DFT results

Compound; Space group; Theory; Result
Ta2NiSe2S3; C2/m; r²SCAN+rVV10; energy of formation -0.92 eV per atom
MnNiS2; P63mc; HSE; "largest atomic moment 4.37 μB; magnetisation 0.55 T; lead of parallel spins over the best other order 31 meV per magnetic atom"
Sc5Cs2SbS10; Pm; r²SCAN+rVV10; net moment 0.00 μB per atom
Na2PtO3; C2/m; r²SCAN+rVV10; "density 7.25 g/cm³; energy above competing phases 7 meV/atom; cohesive energy 4.18 eV/atom"